Computed values

According to r²SCAN+rVV10, a surface O atom (bonded to 2 Si; 2.8 Å below the surface's top heavy atom; one of 5 alike) of amorphous Si2N2O with 1.7 NH2, 3.4 OH and 3.4 NH per nm² (remark: one small patch, and a learned potential made the glass; the surface is metastable, as it has a lower form) has a smallest bonded O–Si distance of 1.64 angstrom and a longest O–Si bond of 1.66 angstrom.
According to r²SCAN+rVV10, a surface O atom (bonded to 3 Si; 3.7 Å below the adsorbate-free surface's top heavy atom) beside intact adsorbed TaCl5 on dried amorphous SiO2 surface with strained, exposed Si and a free OH density of 1.4 nm⁻² (adsorption density 0.69 nm⁻²) (remark: one small patch, and a learned potential made the glass; the surface is metastable, as it has a lower form; at best metastable, as a reacted form is lower; a bond of the surface opens) has a smallest bonded O–Si distance of 1.76 angstrom and a longest O–Si bond of 1.87 angstrom.
According to r²SCAN+rVV10, an O atom (bonded to 2 Si of the surface; one of 3 alike) of reacted O3 (split into 3 × O (on Si)) on Si0.5Ge0.5(100), with OH on each dimer's Si and H on its Ge, on alternate sides of the row (coverage 0.82 per nm²) (remark: one random arrangement of the alloy; other products may be lower) has a length of the shortest bond from oxygen to surface silicon of 1.62 angstrom, an O-Si bond length to surface (max) of 1.63 angstrom and a height above the topmost non-hydrogen atom of the adsorbate-free surface of -3.1 angstrom.
At the r²SCAN+rVV10 level, an O atom (bonded to 2 Si of the surface) of adsorbed atomic O on pristine CoSi2(111) terminated by a complete Si–Co–Si triple layer (adsorption density 0.91 nm⁻²) (remark: a bond of the surface opens) shows a length of the shortest bond from oxygen to surface silicon of 1.71 angstrom, an O-Si bond length to surface (max) of 1.75 angstrom and a height above the topmost non-hydrogen atom of the adsorbate-free surface of -0.4 angstrom.